Computed values

crystal & symmetry & method & mean atomic volume [Å³/atom] \\
\hline
Ag2CdSiSeS3 & Cm, monoclinic & HSE06 & 23.3 \\
K2Cu4S3 & C2/m, monoclinic & r2SCAN & 18.8 \\
Sr4Ni & Cmcm, orthorhombic & r2SCAN+rVV10 & 43.5 \\
Li2GeS3 & P61 & r2SCAN & 20.3 \\
Ti6PdGaN2 & Fm-3m, cubic & r2SCAN & 13.7 \\
LaMgPd & P-62m, hexagonal & r2SCAN & 24.0 \\
Ni3Cu7 & C2/m & r2SCAN+rVV10 & 10.9 \\
Hf2ZrGe2 & P4/mbm, tetragonal & r2SCAN & 19.0 \\
K2HfI6 & C2/m, monoclinic & r2SCAN+rVV10 & 40.7 \\
BaZn12 & I4/mmm, tetragonal & r2SCAN & 16.7 \\
Co3GeSi2 & P6/mmm & r2SCAN & 12.6 \\
cristobalite-type PON & I2_12_12_1, orthorhombic & r2SCAN & 12.4 \\